DFT results

With PBEsol, we obtain for AuBiAs (No. 198) (remark: without LO-TO splitting) a highest optical phonon frequency at Γ of 182 cm⁻¹. With PBEsol, we obtain for BaPd2Al5 (No. 71) (remark: without LO-TO splitting) a highest optical phonon frequency at Γ of 422 cm⁻¹. Calculations on Mg3La3AuIn2 (No. 189) with PBEsol (remark: without LO-TO splitting) yield a highest optical phonon frequency at Γ of 243 cm⁻¹. With PET-OMat-S (machine-learned potential), we obtain for Y3MnAl3Si2 (No. 189) (remark: not the ground state; without LO-TO splitting) a highest optical phonon frequency at Γ of 296 cm⁻¹. Calculations on Hf2As (P-62m) with PBEsol (remark: without LO-TO splitting) yield a highest optical phonon frequency at Γ of 285 cm⁻¹. Calculations on Ca6Pt5Au (Immm) with PBEsol (remark: without LO-TO splitting) yield a highest optical phonon frequency at Γ of 238 cm⁻¹. Calculations on HfV2P (No. 63) with PBEsol (remark: without LO-TO splitting) yield a highest optical phonon frequency at Γ of 462 cm⁻¹. With PET-OMAD-S (machine-learned potential), we obtain for Ti2NbIn (No. 225) (remark: without LO-TO splitting) a highest optical phonon frequency at Γ of 236 cm⁻¹.